{"formula": "SiClI₃ on Ni-terminated δ-Ni₂Si(100), axes b < a < c", "xc": "rev-vdW-DF2", "remark": "some starts fell apart, so it may be short-lived", "shortest I–Ni bond length between adsorbate and surface [Å]": 2.50, "d_Cl–Si of the adsorbed species [Å]": 2.07, "r_max(Si–I), adsorbate-internal bonds [Å]": 2.54}
{"formula": "CH₃CH₂I on the (111) surface of nickel", "xc": "rev-vdW-DF2", "shortest I–Ni bond length between adsorbate and surface [Å]": 2.56, "d_C–H of the adsorbed species [Å]": 1.10, "adsorbate C–C bond length [Å]": 1.50, "d_C–I of the adsorbed species [Å]": 2.28}
{"formula": "I adsorbed on the Al/Ni-terminated (110) surface of NiAl with 10.7 preadsorbed O atoms per nm²", "case": "surface cell area 0.94 nm²", "xc": "rev-vdW-DF2", "remark": "the surface itself rearranges", "shortest I–Ni bond length between adsorbate and surface [Å]": 2.67, "shortest I–Al bond length between adsorbate and surface [Å]": 2.92}
{"formula": "HI on the Ni/Si-terminated NiSi(010) surface (b < a < c setting)", "xc": "rev-vdW-DF2", "shortest I–Ni bond length between adsorbate and surface [Å]": 2.71, "d_I–H of the adsorbed species [Å]": 1.66}